Calculated properties

Formula & Method & Interface energy [J/m²] \\
\hline
silicon(110) with a nickel monosilicide overlayer, with H segregation & DFT-r2SCAN & 1.30 \\